Computed values

Task: estimate the r²SCAN result for Hf3RhC [Cmcm].
Answer: states at Fermi level with spin-orbit coupling 0.89 per eV per atom and cohesive energy with spin-orbit coupling 7.00 eV/atom

Q: What does r²SCAN give for SrCrIn5 [P4/mmm]?
A: The interband ε2 (3 eV) is 9.0 and the interband ε2 (5 eV) is 4.7.

Q: What does r²SCAN give for CaAg4Ga2 [P4_2/mnm]?
A: The permittivity at 633 nm (ε1) is -14 and the permittivity at 633 nm (ε2) is 13.

Task: estimate the r2SCAN+U result for Ni2Sc2O7 [Fd-3m].
Answer: electron density of states mass 1.6 m_e, effective density of conduction states at 300 K 5.2e+19 per cm³, distance to the next conduction band 0.00 eV, hole mass 1.5 m_e, hole density of states mass 4.6 m_e and effective density of valence states at 300 K 2.5e+20 per cm³

Task: estimate the r²SCAN result for Ba8RhIn2 [C2/m].
Answer: elastic constant (C44) 7.1 GPa, elastic constant (C55) 2.1 GPa, elastic constant (C66) 10.5 GPa, elastic constant (C15) -1.1 GPa, elastic constant (C25) -1.3 GPa and elastic constant (C35) -0.7 GPa

Task: estimate the r²SCAN result for Dy3BeCrS7 [P63].
Answer: energy of formation -1.89 eV per atom

Q: What does r²SCAN give for Mg2In3Sn3 [Pmmm]?
A: The states at the Fermi level per eV per atom of its element (In 5s) is 0.14, the states at the Fermi level per eV per atom of its element (In 5p) is 0.26, the states at the Fermi level per eV per atom of its element (Sn 5s) is 0.083 and the states at the Fermi level per eV per atom of its element (Sn 5p) is 0.45.

Q: What does HSE give for lithium hexahydridoplatinate(IV) [Fm-3m]?
A: The calculated band gap is 3.90 eV.

Task: estimate the r²SCAN result for ZnGaAl6 [P4/mmm].
Answer: reflectance (450 nm) 90 %, reflectance (550 nm) 89 %, reflectance (633 nm) 86 % and reflectance (650 nm) 85 %

Task: estimate the r²SCAN result for Ca3Rh2Zn3 [Cmcm].
Answer: states at the Fermi level per eV per atom of its element (Ca 3d) 0.36, states at the Fermi level per eV per atom of its element (Rh 4d) 0.43 and states at the Fermi level per eV per atom of its element (Zn 3d) 0.009

Q: What does r²SCAN give for PbBi6O12 [R-3]?
A: The plasma frequency is 0.93 eV, the rms Fermi velocity is 1.06 ×10⁵ m/s, the resistivity times mean free path is 66.6 ×10⁻¹⁶ Ω m², the lowest plasma frequency is 0.92 eV, the highest plasma frequency is 0.93 eV and the resistivity times mean free path along best axis is 65.0 ×10⁻¹⁶ Ω m².

Q: What does r2SCAN+U give for Ba2CeCo2O6 [C2/m]?
A: The volume is 16.4 Å³ per atom.

Q: What does r²SCAN give for BaGeTeO6 [P312]?
A: The hole mass (in the ab plane) is 4.3 m_e and the hole mass (along c) is 4.4 m_e.

Q: What does r²SCAN give for Mo2FeNi3 [P6_3/mmc]?
A: The mean Bader basin volume (Mo) is 14.7 Å³, the mean Bader basin volume (Fe) is 10.7 Å³ and the mean Bader basin volume (Ni) is 11.3 Å³.

Q: What does r²SCAN give for HfBeSi [P6_3/mmc]?
A: The unscreened plasma energy of free electrons is 2.87 eV, the lowest plasmon is 19.11 eV, the sunlight absorbed by an opaque piece is 46 %, the daylight through a 10 nm film is 23 %, the width of hyperbolic range is 0.00 eV and the mean interband ε2 from 800 to 2500 nm is 35.

Q: What does r²SCAN give for Fr3PdF7 [P4/mbm]?
A: The mean Bader basin volume (Fr) is 38.8 Å³, the mean Bader basin volume (Pd) is 10.3 Å³ and the mean Bader basin volume (F) is 15.7 Å³.